compound; space group; theory; mean Bader charge (Co) [e]; mean Bader charge (Mn) [e]; mean Bader charge (As) [e]; mean Bader charge (O) [e]
CoMnAsO6; C2/c; r2SCAN+U; 1.81; 2.02; 2.89; -1.12